DFT results

r²SCAN+rVV10 predicts that an M-phase (P21/c) HfO₂ (110) film with 8 layers of metal ions and vacuum on both sides (O → 2 Cl substitution, 1 per 38 Å² on each side) (remark: not checked against measurements) has a percent change in the distance between cation planes 1 and 2 with respect to the bulk (counting inward from each surface and averaging the two) of -4.5 %, a percent change in the distance between cation planes 2 and 3 with respect to the bulk (counting inward from each surface and averaging the two) of 2.0 %, a percent change in the distance between cation planes 3 and 4 with respect to the bulk (counting inward from each surface and averaging the two) of -0.8 % and a percent change in the distance between cation planes 4 and 5 with respect to the bulk (counting inward from each surface and averaging the two) of 0.6 %.
r²SCAN+rVV10 predicts that an M-phase (P21/c) Hf₀.₅Zr₀.₅O₂ (111) film with 5 layers of metal ions and vacuum on both sides (alternating Hf/Zr planes, (1×2) surface cell, no adsorbates) (remark: this method missed its lab check) has a percent change in the distance between cation planes 1 and 2 with respect to the bulk (counting inward from each surface and averaging the two) of -0.2 % and a percent change in the distance between cation planes 2 and 3 with respect to the bulk (counting inward from each surface and averaging the two) of 0.2 %.
r²SCAN+rVV10 gives a slab model of the orthorhombic Pca21 ZrO₂ (100) surface (free-standing, 6 cation layers) (polar axis ∥ c, 2 O_ads (peroxide)/26 Å² on each face) (remark: not checked against measurements) a percent change in the distance between cation planes 1 and 2 with respect to the bulk (counting inward from each surface and averaging the two) of 0.2 %, a percent change in the distance between cation planes 2 and 3 with respect to the bulk (counting inward from each surface and averaging the two) of 0.7 % and a percent change in the distance between cation planes 3 and 4 with respect to the bulk (counting inward from each surface and averaging the two) of 0.5 %.
r²SCAN+rVV10 gives a free-standing (11-20) film of 6 cation layers cut from α (corundum, R-3c) Al2O3 (indexed on a 4.8 × 4.8 × 13.0 Å cell, with 1 H2O taken up on each face per 36 Å² cell) (remark: not checked against measurements) a percent change in the distance between cation planes 1 and 2 with respect to the bulk (counting inward from each surface and averaging the two) of -0.4 %, a percent change in the distance between cation planes 2 and 3 with respect to the bulk (counting inward from each surface and averaging the two) of 0.0 % and a percent change in the distance between cation planes 3 and 4 with respect to the bulk (counting inward from each surface and averaging the two) of 0.1 %.
r²SCAN+rVV10 gives an unsupported (100) thin film of fluorite-structured CeO₂ (Fm-3m) with 6 cation layers (surface loading of 2 H₂O for every 29 Å² of each face) (remark: not checked against measurements) a percent change in the distance between cation planes 1 and 2 with respect to the bulk (counting inward from each surface and averaging the two) of -0.1 %, a percent change in the distance between cation planes 2 and 3 with respect to the bulk (counting inward from each surface and averaging the two) of 0.0 % and a percent change in the distance between cation planes 3 and 4 with respect to the bulk (counting inward from each surface and averaging the two) of 0.0 %.
r²SCAN+rVV10 predicts that the 10-cation-layer free-standing (0001) slab of hexagonal wurtzite GaN (P63mc) (2×2 slab, F⁻ on the positive side and H⁺ on the negative side, each at a coverage of 3 per 35 Å²) (remark: not checked against measurements) has a deviation of the cation interplanar spacing d_1,2 from its bulk value (planes indexed from the surface with positive polarization charge) of -0.1 %, a deviation of the cation interplanar spacing d_2,3 from its bulk value (planes indexed from the surface with positive polarization charge) of 0.1 %, a deviation of the cation interplanar spacing d_3,4 from its bulk value (planes indexed from the surface with positive polarization charge) of 0.0 %, a deviation of the cation interplanar spacing d_4,5 from its bulk value (planes indexed from the surface with positive polarization charge) of 0.0 %, a deviation of the cation interplanar spacing d_5,6 from its bulk value (planes indexed from the surface with positive polarization charge) of 0.0 % and a deviation of the cation interplanar spacing d_6,7 from its bulk value (planes indexed from the surface with positive polarization charge) of -0.1 %.
r²SCAN+rVV10 predicts that a freestanding Ga₂O₃ membrane with (010) faces and 10 cation layers, taken from the β polymorph (C2/m) (orientation given in the axes of a 12.2 × 3.0 × 5.8 Å cell, both faces clean) (remark: this method missed its lab check) has a percent change in the distance between cation planes 1 and 2 with respect to the bulk (counting inward from each surface and averaging the two) of 14.3 %, a percent change in the distance between cation planes 2 and 3 with respect to the bulk (counting inward from each surface and averaging the two) of -3.2 %, a percent change in the distance between cation planes 3 and 4 with respect to the bulk (counting inward from each surface and averaging the two) of 2.1 %, a percent change in the distance between cation planes 4 and 5 with respect to the bulk (counting inward from each surface and averaging the two) of -1.3 % and a percent change in the distance between cation planes 5 and 6 with respect to the bulk (counting inward from each surface and averaging the two) of 1.0 %.
r²SCAN+rVV10 gives a free-standing (001) film of 6 cation layers cut from brookite (Pbca) TiO2 (indexed on a 9.2 × 5.4 × 5.1 Å cell, bare) (remark: this method missed its lab check) a percent change in the distance between cation planes 1 and 2 with respect to the bulk (counting inward from each surface and averaging the two) of 9.1 %, a percent change in the distance between cation planes 2 and 3 with respect to the bulk (counting inward from each surface and averaging the two) of -0.5 % and a percent change in the distance between cation planes 3 and 4 with respect to the bulk (counting inward from each surface and averaging the two) of -0.2 %.
r²SCAN+rVV10 gives a freestanding (100)-oriented film of rocksalt MgO (Fm-3m, 7 cation layers thick) (3x3 slab supercell without adsorbates) (remark: this method missed its lab check) a percent change in the distance between cation planes 1 and 2 with respect to the bulk (counting inward from each surface and averaging the two) of -1.0 %, a percent change in the distance between cation planes 2 and 3 with respect to the bulk (counting inward from each surface and averaging the two) of 0.3 % and a percent change in the distance between cation planes 3 and 4 with respect to the bulk (counting inward from each surface and averaging the two) of 0.1 %.